Calculated properties

1. hexagonal ZnPtSr in P6_3/mmc: DFT (PBEsol) lowest ω_opt(Γ) (< 0 if imaginary) 56.34 cm-1, ρph(300 K) in the ab plane 8.499 uOhm cm, phonon-limited resistivity along the c axis at 300 K 16.61 uOhm cm, electron-phonon interaction constant lambda 0.233, mean free path of electrons at 300 K 16.70 nm
2. rhombohedral AlNiO3 in R-3: PET-OMat-S (machine-learned potential) volume 9 Å^3/atom
3. monoclinic Al3GaN3P in Cm: HSE06 hybrid DFT K0 154 GPa
4. orthorhombic Bi2BaO4 in Cmcm: r2SCAN meta-GGA enthalpy of formation -1.7 eV/atom
5. tetragonal CuYOTe in P4/nmm: HSE06 hybrid DFT computed min. direct gap 2.717 eV, shear modulus (VRH average) 36.35 GPa, isotropic Young's modulus in the Voigt–Reuss–Hill (VRH) scheme 94.55 GPa, C11 165.3 GPa, C12 43.99 GPa, C13 49.19 GPa
6. orthorhombic InMnNO in Pmc2_1: r2SCAN meta-GGA (remark: not the ground state) volume 15 Å^3/atom
7. monoclinic Pt10RhIr in C2/m, under biaxial strain of +4.5% in the (001) plane: PET-MAD-S 1.6 (machine-learned potential) lowest ω_opt(Γ) (< 0 if imaginary) 66.55 cm-1
8. tetragonal ordered Ge0.5Si0.5S2 in I-4: DFT (PBEsol) shear modulus (VRH average) 16.70 GPa, isotropic Young's modulus in the Voigt–Reuss–Hill (VRH) scheme 40.68 GPa, C11 47.43 GPa, C12 -2.37 GPa, C13 24.44 GPa
9. orthorhombic Cu4K4SeS3 in Imm2, under biaxial strain of -1.2% in the (010) plane: HSE06 hybrid DFT (remark: without LO-TO splitting) highest phonon wavenumber at q = 0 (without LO–TO splitting) 319 cm-1
10. hexagonal ordered Mg0.5Zn1.5Pt in P6/mmm: r2SCAN meta-GGA enthalpy of formation -0.5 eV/atom
11. SiGeO4 in I-4: DFT-LDA (remark: doubtful: it includes the strain energy of another functional's geometry) mixing energy relative to SiO2 and GeO2 in the I-42d structure 14.66 meV atom⁻¹
12. monoclinic TaLaSrBaO6 in Cm: r2SCAN+D3(BJ) (remark: doubtful) reciprocal of the direction-averaged inverse hole effective mass 3.217 m0
13. trigonal MnSr2I6 in P-31m: DFT-LDA maximum site-projected spin moment 4.304 Bohr magnetons
14. hexagonal molybdenum dinitride in P-6m2, under biaxial strain of -3% in the (0001) plane: DFT (PBEsol) strain energy Es 37.47 meV atom⁻¹, direction-averaged in-plane stress σip (positive for tension) -22.17 GPa
15. rhombohedral ZnCuBa2 in R3m, under 1.5 GPa pressure: SevenNet-l3i5 (machine-learned potential) (remark: without LO-TO splitting) highest phonon wavenumber at q = 0 (without LO–TO splitting) 193 cm-1
16. monoclinic SnZrS2Se2 in Pm, under 6 GPa pressure: rVV10 volume 22 Å^3/atom
17. rhombohedral ZnAuNiY in R3m, under biaxial strain of +0.75% in the (0001) plane: r2SCAN meta-GGA (0001) out-of-plane strain -0.945 %
18. tetragonal W2MgBaO8 in I-4m2: DSH computed energy gap 7.4 eV
19. rhombohedral ordered In0.5Al0.5N in R3m, under biaxial strain of -0.8% in the (10-10) plane: MGGAC computed min. direct gap 1.484 eV [expt.: In0.5Al0.5N (alloy, wurtzite, P63mc): optical gap = 2.56 eV (film, sputtered on sapphire, degenerate n-type 10^20-10^21 cm-3, Burstein-Moss shifted)]
20. CdGeBr6 in R-3: DD-r2SCANH computed energy gap 2.0 eV
21. rhombohedral Zn2PdLa in R3m: r2SCAN meta-GGA (remark: without LO-TO splitting) highest phonon wavenumber at q = 0 (without LO–TO splitting) 198 cm-1
22. InAu2ZnGa in P3m1: PET-MAD-S 1.6 (machine-learned potential) shear modulus (VRH average) 6.11 GPa, isotropic Young's modulus in the Voigt–Reuss–Hill (VRH) scheme 17.83 GPa, C11 100.7 GPa, C12 93.11 GPa, C13 64.55 GPa, C33 68.37 GPa
23. monoclinic SnHgAg2STe3 in Cm: DFT-LDA (remark: without LO-TO splitting) highest phonon wavenumber at q = 0 (without LO–TO splitting) 290 cm-1
24. 3R-silver gallate, -1.5% [1-100] uniaxial strain: HSE06 hybrid DFT computed min. direct gap 3.455 eV [expt.: unstrained AgGaO2 (β, Pna21): band gap = 2.1 eV]
25. trigonal MgSr2Te3 in P-3m1: DFT (PBEsol) static k value 14
26. cubic gallium mononitride: DFT (PBEsol) (remark: doubtful) average κL at 300 K 210.5 W m-1 K-1 [expt.: GaN (phase not stated): thermal conductivity = 2.1 W/(cm K) (298 K, high-quality single crystal)]
27. orthorhombic Ga3Au6Nb2Ta in Cmmm: PET-OMAD-S (machine-learned potential) enthalpy of formation -0.1 eV/atom
28. orthorhombic HfCu2BaS4 in I222, +2.4% [100] uniaxial strain: GW (G0W0 from r2SCAN) computed energy gap 2.2 eV
29. monoclinic Zn3PbSe2STe in Cm: DFT (PBEsol) lowest ω_opt(Γ) (< 0 if imaginary) 52.30 cm-1, average high-frequency dielectric constant 9.434, static refractive index n(0) averaged over directions 3.071
30. Ga6P3Sb2As in Cm: DFT-LDA (remark: doubtful: the gap is so narrow that the bands may be inverted) electron effective mass m* 0.21 m0
31. monoclinic VNbTaN3 in Cm: r2SCAN+SOC enthalpy of formation -1.3 eV/atom
32. tetragonal CoRuHf4 in I422: optB88-vdW volume 19 Å^3/atom